crystal  space group  method  result
Zr₄V₃Mn₅  Amm2, no. 38  r2SCAN  4d orbital population per Zr atom (occupied states) 3.2; occupied Zr 4d band centre relative to EF -1.73 eV; 3d orbital population per V atom (occupied states) 3.9; occupied V 3d band centre relative to EF -1.64 eV; 3d orbital population per Mn atom (occupied states) 5.7; occupied Mn 3d band centre relative to EF -2.29 eV
Cu₆AuAl  P-6m2, no. 187  r2SCAN  3d orbital population per Cu atom (occupied states) 9.8; occupied Cu 3d band centre relative to EF -3.10 eV; 5d orbital population per Au atom (occupied states) 9.7; occupied Au 5d band centre relative to EF -5.24 eV; 3p orbital population per Al atom (occupied states) 2.8; occupied Al 3p band centre relative to EF -3.92 eV
KAg3Mn(CN)6  P312  r2SCAN  3p orbital population per K atom (occupied states) 6.0; occupied K 3p band center relative to the valence band maximum -12.93 eV; 4d orbital population per Ag atom (occupied states) 9.7; occupied Ag 4d band center relative to the valence band maximum -3.62 eV; 3d orbital population per Mn atom (occupied states) 5.2; occupied Mn 3d band center relative to the valence band maximum -1.75 eV
Tl₄TeO₅  P-1, no. 2  r2SCAN  5p orbital population per Te atom (occupied states) 1.3; occupied Te 5p band center relative to the valence band maximum -5.45 eV; 2p orbital population per O atom (occupied states) 4.9; occupied O 2p band center relative to the valence band maximum -2.65 eV